{"formula": "Cs16Rb8La8H4OF42", "sg": "P1", "case": "site: La1", "xc": "r²SCAN+U ΔSCF, scaled to measurement", "estimated lowest 4f→5d absorption energy of Ce³⁺ [eV]": 1.92}
{"formula": "rhombohedral CeThO4", "sg": "R-3m", "xc": "HSE06", "ΔE_f [eV per atom]": -3.74}
{"formula": "monoclinic CsSc3Te5", "sg": "C2/m", "xc": "G0W0@r²SCAN (with r²SCAN's spin-orbit coupling added)", "computed direct QP gap (G₀W₀+SOC) [eV]": 1.44, "computed E_g,dir − E_g (G0W0+SOC) [eV]": 0.15}
{"formula": "triclinic Rb4Co2W2N7", "sg": "P-1", "xc": "r²SCAN", "weighted surface energy of the Wulff shape [J m-2]": 0.34, "fraction of the Wulff shape covered by the predominant {hkl} family [%]": 61, "equilibrium morphology flatness": 2.9, "elongation of the Wulff polyhedron": 1.07, "sphericity of the equilibrium crystal shape": 0.72, "5 nm particle formation energy [eV per atom]": -0.319}
{"formula": "L21 Fe2TiAl(100) surface", "xc": "RPBE", "remark": "on the Fe side of (100), next to Fe and Ti", "ΔE‡(N2* dissociation, RPBE) [eV]": 0.94, "RPBE energy of the N2 dissociation transition state relative to the gas-phase molecule and clean surface [eV]": -0.22}
{"formula": "Rb3NbTeS3", "sg": "P1", "xc": "a fit to the RPA's screening (on r²SCAN's bands)", "screening parameter μ [Å⁻¹]": 1.16}
{"formula": "hexagonal Zr3Ti3BBi2", "sg": "P-62m", "xc": "r²SCAN", "volume per atom [Å³/atom]": 19.4}
{"formula": "triclinic Na15W4O20", "sg": "P-1", "xc": "r²SCAN+U", "ΔE_f [eV per atom]": -2.10}